B3LYP-D4/C-PCM predicts that the aqueous Ge(SiH3)(OH)2-SiH3 + F⁻ reaction (Ge–Si cleavage, SiGe cluster model) (4 further explicit waters, etchant at 1 mol/L, associative path) (remark: this method missed its lab check; ωB97M-V's barriers for Ge and SiGe are far above those from measured etch rates) has a Gibbs free energy at 25 °C of the upper point relative to the lower point (points taken from the ωB97M-V barrier) of 137.9 kJ mol⁻¹.
B3LYP-D4/C-PCM gives OH⁻ attack on a Si(NH2)3-N(CH3)2 cluster representing SiCN with Si–N bond rupture in aqueous medium (3 further explicit waters, etchant at 1 mol/L, associative path) (remark: this method missed its lab check; ωB97M-V's Si-N barriers are far below those from measured etch rates) a Gibbs free energy at 25 °C of the upper point relative to the lower point (points taken from the ωB97M-V barrier) of 78.0 kJ mol⁻¹.
B3LYP-D4/C-PCM predicts that the aqueous cleavage of the Si-H bond of SiH(SiH3)2-H (a cluster model of silicon) by HF2⁻ (2 further explicit waters, etchant at 1 mol/L, associative path) (remark: this method missed its lab check) has a Gibbs free energy at 25 °C of the upper point relative to the lower point (points taken from the ωB97M-V barrier) of 94.2 kJ mol⁻¹.
B3LYP-D4/C-PCM gives the reaction of HCl with SiF3–OSiH3 (model compound for SiO2) that cleaves the Si–O linkage in aqueous solution (3 further explicit waters, etchant at 1 mol/L, its parts already together, associative path) (remark: this method missed its lab check) a Gibbs free energy at 25 °C of the upper point relative to the lower point (points taken from the ωB97M-V barrier) of 86.0 kJ mol⁻¹.
B3LYP-D4/C-PCM gives acid attack by aqueous H3O⁺ on the silicon nitride model cluster Si(OH)3-NH2 with hydrolysis of its Si–N bond (6 further explicit waters, etchant at 1 mol/L, associative path) (remark: this method missed its lab check; ωB97M-V's Si-N barriers are far below those from measured etch rates) a Gibbs free energy at 25 °C of the upper point relative to the lower point (points taken from the ωB97M-V barrier) of 19.4 kJ mol⁻¹.
B3LYP-D4/C-PCM predicts that the aqueous oxidation of the Si-H bond of Si(AsH2)(SiH3)(OH)-H (a cluster model of silicon with arsenic) by H2O2 (3 further explicit waters, etchant at 1 mol/L, multistep oxidation) (remark: this method missed its lab check) has a Gibbs free energy at 25 °C of the upper point relative to the lower point (points taken from the ωB97M-V barrier) of 112.0 kJ mol⁻¹.
B3LYP-D4/C-PCM predicts that the combined attack of HF and H3O⁺ in water that cleaves the Zr–N bond of the oxidized zirconium nitride surface model Zr(OH)3-NH2 (3 further explicit waters, etchant at 1 mol/L, its parts already together, a path on which the metal first binds the new group) (remark: this method missed its lab check; the metal has fewer neighbors than in many solids, so may react far more easily than its film; the metal may hold too few waters; ωB97M-V's barriers on metals are below measured ones) has a Gibbs free energy at 25 °C of the upper point relative to the lower point (points taken from the ωB97M-V barrier) of 55.3 kJ mol⁻¹.
B3LYP-D4/C-PCM predicts that Ge-H bond cleavage in GeH(SiH3)2-H (SiGe cluster model) by aqueous HF (3 further explicit waters, etchant at 1 mol/L, direct path with no adduct) (remark: this method missed its lab check; ωB97M-V's barriers for Ge and SiGe are far above those from measured etch rates) has a Gibbs free energy at 25 °C of the upper point relative to the lower point (points taken from the ωB97M-V barrier) of 145.6 kJ mol⁻¹.